Computed values

TM run on Pd6AgSb (space group P4/mmm), lithium-on-silver substitution (Li(Ag)), 1 of 4 replaced finished: N(E) within ~0.4 eV of EF = 0.784 states/eV per atom
r2SCAN run on La4RhO7 (space group C2/m) finished: N(E) within ~0.4 eV of EF = 0.291 states/eV per atom
r2SCAN+SOC run on Ca3RhZn3 (space group P-1) finished: N(E) within ~0.4 eV of EF = 0.565 states/eV per atom
PBEsol run on CrNi9Cu2 (space group P4/mmm), neutral Cr-on-Ni antisite (site 3 of 4), 48-atom cell finished: N(E) within ~0.4 eV of EF = 1.399 states/eV per atom, DOS spin polarization near EF = -5.09 %, net magnetic moment of the simulation cell (spin only) = 12.94 μ_B, largest local magnetic moment (spin contribution) = 1.373 μ_B
MS-PBEl run on CaPt3P (space group C2/m) finished: N(E) within ~0.4 eV of EF = 0.404 states/eV per atom
r2SCAN run on Hf3Ir5B2 (space group P4/mbm), cobalt-on-iridium substitution (Co(Ir)) (4-fold site), 1 of 20 replaced finished: N(E) within ~0.4 eV of EF = 0.284 states/eV per atom
PBEsol run on NpNi2Si2 (space group I4/mmm) finished: N(E) within ~0.4 eV of EF = 1.672 states/eV per atom, largest local magnetic moment (spin contribution) = 3.219 μ_B
HSE12s run on GaAl2N2As (space group P1), neutral N vacancy (next to 3 Al and 1 Ga), 24-atom cell finished: N(E) within ~0.4 eV of EF = 0.100 states/eV per atom
r2SCAN+SOC run on Sc2Pd3Al (space group P-3m1), neutral Pd vacancy (next to 1 Al, 6 Pd and 7 Sc), 48-atom cell finished: N(E) within ~0.4 eV of EF = 0.544 states/eV per atom
r2SCAN+rVV10 run on Zn2SnAs3 (space group Cc) finished: N(E) within ~0.4 eV of EF = 0.379 states/eV per atom
HSE06 run on RuRhTe4 (space group P21/c), neutral Te vacancy (next to 2 Rh, 1 Ru and 1 Te), 24-atom cell finished: N(E) within ~0.4 eV of EF = 0.304 states/eV per atom
HSE06 run on Sr3BiO6 (space group R-3), antimony-on-bismuth substitution (Sb(Bi)), 1 of 4 replaced finished: N(E) within ~0.4 eV of EF = 0.798 states/eV per atom